Simulation summary

[DFT (r2SCAN)] Cu1 S3 Tl1 Zr1 in Cmcm, #63: K/μ = 1.73, longitudinal elastic wave velocity (v_l) = 3.77 km s⁻¹, v_t = 2.15 km s⁻¹, average elastic wave velocity v_m = 2.39 km s⁻¹, Θ_D = 255 K, minimum lattice thermal conductivity κ_min = 0.58 W m⁻¹ K⁻¹
[DFT (r2SCAN)] Ir1 O6 Sr3 Zn1 in C2/c, #15: K/μ = 2.33, longitudinal elastic wave velocity (v_l) = 5.21 km s⁻¹, v_t = 2.72 km s⁻¹, average elastic wave velocity v_m = 3.04 km s⁻¹, Θ_D = 379 K, minimum lattice thermal conductivity κ_min = 1.0 W m⁻¹ K⁻¹
[DFT (r2SCAN)] La2 Ni1 Rh1 Zn4 in Amm2, #38 (remark: metallic, and in good metals electrons carry most of the heat): K/μ = 2.94, longitudinal elastic wave velocity (v_l) = 3.90 km s⁻¹, v_t = 1.88 km s⁻¹, average elastic wave velocity v_m = 2.12 km s⁻¹, Θ_D = 236 K, minimum lattice thermal conductivity κ_min = 0.60 W m⁻¹ K⁻¹
[DFT (r2SCAN)] Ce1 Ni1 Sn1 in P63/mmc, #194 (remark: metallic, and in good metals electrons carry most of the heat): K/μ = 2.54, longitudinal elastic wave velocity (v_l) = 3.78 km s⁻¹, v_t = 1.92 km s⁻¹, average elastic wave velocity v_m = 2.15 km s⁻¹, Θ_D = 227 K, minimum lattice thermal conductivity κ_min = 0.53 W m⁻¹ K⁻¹